{"compound": "L21 SnPd2Y", "system": "(110) slab, t_film = 7.1 Å", "method": "mBEEF", "density of states within about 0.2 eV of the Fermi level [states/eV per atom]": 0.379}
{"compound": "monoclinic LaCa2SbO6", "space_group": "P21/c, #14", "system": "(001) slab, t_film = 4.1 Å", "method": "HSE06", "calculated smallest direct gap [eV]": 3.237}
{"compound": "monoclinic Al2Zr2Hf2C5", "space_group": "Cm, #8", "system": "Fe_Al defect (4-fold site), 1 of 6 replaced", "method": "mTASK", "density of states within about 0.4 eV of the Fermi level [states/eV per atom]": 0.293}
{"compound": "CaCu5-type Ni5Yb", "system": "Co_Ni defect (8-fold site), 1 of 30 replaced", "method": "PBEsol", "remark": "doubtful", "density of states within about 0.4 eV of the Fermi level [states/eV per atom]": 2.766, "net spin moment of the cell [μB]": 14.93}
{"compound": "Sc2As2STe5", "system": "two-dimensional crystal", "method": "optB88-vdW", "remark": "doubtful", "electron affinity [eV]": 4.6}
{"compound": "orthorhombic SnPd2Ca", "space_group": "Pmmn, #59", "system": "(010) slab, t_film = 10.2 Å", "method": "r2SCAN", "density of states within about 0.2 eV of the Fermi level [states/eV per atom]": 0.431}
{"compound": "TaMoS3Te", "space_group": "Pm", "system": "neutral S vacancy (site 6 of 6), 24-atom cell", "method": "HISS", "density of states within about 0.4 eV of the Fermi level [states/eV per atom]": 0.230}
{"compound": "tetragonal Co2CrTi", "space_group": "P4/mmm, #123", "system": "neutral Cr_Ti defect, 32 atoms per supercell, pure elements as reference", "method": "r2SCAN+rVV10", "remark": "doubtful: it includes the strain energy of another functional's geometry", "formation energy [eV]": 1.8}